DFT results

According to PET-OMat-S (machine-learned potential), GaN (+1.5% shear strain between [0001] and [1-100]) has an energy relative to the unstrained structure of 0.852 meV/atom and a shearing stress of 1.533 GPa.
According to PET-OMAD-S (machine-learned potential), YRuIr (space group Imma) (+3% biaxial strain in the (001) plane, other dimensions held) has an energy relative to the unstrained structure of 36.30 meV/atom and a ⟨σ∥⟩ (tension positive) of 10.44 GPa.
At the DFT-r2SCAN level, ordered Sr₀.₅Ca₀.₅O₂ (space group No. 5) (+3% biaxial strain in the (001) plane, other dimensions held) shows an energy relative to the unstrained structure of 13.68 meV/atom and a ⟨σ∥⟩ (tension positive) of 5.277 GPa.
According to Buckingham (force field), brookite (TiO₂) (+0.8% uniaxial strain along [001]) has an energy relative to the unstrained structure of 0.423 meV/atom and a uniaxial stress σ (positive in tension) of 1.598 GPa.